a 2-atom Rh nanocluster on W(110) with O occupying threefold hollows in a (2×1) superstructure at 50% of a monolayer (lowest-energy structure found, surface reactions included) was studied in r2SCAN+rVV10 (remark: it reacts with the surface, and a lower structure may well be missing), where its shortest Rh-Rh distance within the cluster equals 3.17 Å, its shortest distance to a surface W atom equals 2.43 Å, its net Bader charge on the cluster equals -1.08 e and its adhesion energy against the free cluster frozen in this shape (positive if bound) equals 10.02 eV.

Within HSE06 ΔSCF on r2SCAN+rVV10 geometries, a C atom (in C9H17N2O3Zr; bonded to H, 2 C and Zr; C-C 1.42 to 1.49 Å, C-Zr 2.43 Å; one of 2 alike) of the adsorbed product of the step O-Zr(C5H5)(NMe2)2* + O3 → O-Zr(NMe2)2(C5H5O3)* (earlier: ZrCp(NMe2)3 binds at O-H and loses NMe2 as HNMe2) on (101)-oriented α-cristobalite SiO$_{2}$ with a single-silanol surface concentration of 4.9 × 10¹⁴ cm⁻² (coverage = 0.61/nm2) (remark: not checked against measurements; the product may have lower forms) is found to have a core-level C 1s binding-energy shift (relative to C bonded to H, 2 C and Zr in gaseous ZrCp(NMe2)3) of -0.04 eV.

The reaction O-H* + TiCl4 → O-TiCl3* + HCl (first ligand exchange) on α-Al$_{2}$O$_{3}$(0001), hydroxylated, 15.3 bridging OH groups/nm² (1.37 nm² simulation cell) was studied in HSE06-D3(BJ)//r2SCAN+rVV10 (remark: r2SCAN+rVV10 missed its lab check on barriers; the path ends above the lowest product, and the step's own rise may be far lower), where its overall barrier (largest rise from any state to a later one, desorption included) equals 1.21 eV.

Within r2SCAN, a Ga atom (bonded to 5 O; 3.36 Å from the defect) at an O vacancy holding one H (charge +1; as H on metal; the missing O was bonded to 1 In and 3 Ga; nearest metals Ga at 1.9 Å, Ga at 1.9 Å, Ga at 2.2 Å, In at 2.3 Å and Ga at 3.4 Å) in In-Ga-O in the amorphous phase (In:Ga at. ratio 1:2) (remark: not checked against measurements; a learned potential made the glass; without the cell's charged background, about 0.2 eV higher per unit of positive charge; with the core hole its sign may differ) is found to have an initial-state Ga 1s binding-energy shift (relative to its element's mean in the defect-free film) of -0.53 eV and an initial-state Ga 1s binding-energy shift (relative to the same atom without the defect) of 0.07 eV.

Within r2SCAN, interstitial C in TiB2 (P6/mmm) (another low site, C next to 2 B and 3 Ti, 1.61 Å from the nearest ideal B site) (remark: not checked against measurements) is found to have a relative energy (above r2SCAN's most stable site, which has C next to 2 B, host B displaced off the lattice sites; without zero-point energy) of 0.14 eV.

Interstitial P in AlTiN$_{2}$ (I4$_{1}$/amd) (secondary low-energy P kick-out site at N, 3 Al, 3 Ti and 2 N nearest neighbours, off-site N relaxation, 0.08 Å from the nearest ideal N site) was studied in r2SCAN (remark: rough, from a coarse k-mesh), where its relaxation volume equals 23.0 Å³.

Within r2SCAN+rVV10, the band of the antisymmetric Al-O stretch of O bonded to three Al (the lower in wavenumber of 2 such; one mode per cell) at the reacting site after the step MoO2Cl2 → MoOCl2* + O* on bare aluminum (111) substrate (slab model with a cell area of 1.1 nm²) (remark: not checked against measurements; the product may have lower forms) is found to have an infrared intensity (per cell, field normal to the surface) of 0.0 km/mol.

O vacancy with 2 added H atoms near the amorphous La$_{2}$O$_{3}$/amorphous SiO$_{2}$ interface (distance from interface 1 into the amorphous La$_{2}$O$_{3}$: 0.5 Å) was studied in r2SCAN (remark: one site in one model; the passivant doesn't stay bonded at the defect; includes a wider rearrangement of the stack; an unsure charge correction; the same calculation in HSE06 missed its lab check), where its transition level above valence band of amorphous La2O3 (+4/+2) equals 1.75 eV.

A C atom (in C8H24N4Ta; bonded to 3 H and N; one of 8 alike) of the adsorbed product of the step O-H* + Ta(NMe2)5 → O-Ta(NMe2)4* + HNMe2 on hydroxylated anatase TiO2(001), with 4.7 terminal OH per nm² (coverage 0.78 per nm²) was studied in r2SCAN ΔSCF on r2SCAN+rVV10 geometries (remark: not checked against measurements; the real surface's full reconstruction is left out; the product may have lower forms), where its core-level C 1s binding-energy shift (relative to C bonded to 3 H and N in gaseous Ta(NMe2)5) equals 0.59 eV, its initial-state part of the C 1s shift (relative to C bonded to 3 H and N in gaseous Ta(NMe2)5) equals 1.39 eV and its final-state (screening) part of the C 1s shift (relative to C bonded to 3 H and N in gaseous Ta(NMe2)5) equals -0.80 eV.

A defect pair of a La-for-Zr substitution and an O vacancy defect in m-zirconia (0 charge state, spin-1/2, at the O site with 3 Zr neighbors at an average distance of 2.09 Å, near-C1 symmetry) was studied in PBEsol on HSE06 geometries, where its net spin on all the La atoms equals 0.18 electrons, its net spin on all the O atoms equals 0.30 electrons and its net spin on all the Zr atoms equals 0.52 electrons.

the first transition state for acid hydrolysis with H$_{3}$O⁺ of the Ge-O bond between Ge(OGeH$_{3}$)(OH)$_{2}$ and OGeH$_{3}$ in a GeO$_{2}$ cluster model, in water (3 further explicit waters, etchant at 1 mol/L, associative path; at this point: Ge-O forms and H transfer) was studied in ωB97M-V/SMD//B3LYP-D4, where its Ge-O Wiberg bond order (bond to the leaving group) equals 0.58, its intrinsic atomic orbital charge on the central Ge equals 1.73 e, its intrinsic atomic orbital charge on the leaving O equals -0.83 e and its Ge-O Wiberg bond order (forming bond) equals 0.22.

An Y-for-Ge substitution in α-quartz germanium dioxide (P3$_{1}$21) (charge +2, spin 3/2, about C1 symmetry, nucleus: Y with 7 O at 1.98 to 2.81 Å, part of the defect, 3.3 Å from the atom with the most spin) was studied in HSE06 (remark: a lower, rearranged state exists; a state with opposed spins is lower; the ground state is unsure; the isotropic part lacks core polarization), where its principal ⁸⁹Y hyperfine value (smallest in size) equals 3.32 MHz, its principal ⁸⁹Y hyperfine value (middle in size) equals 3.83 MHz and its principal ⁸⁹Y hyperfine value (largest in size) equals 4.06 MHz.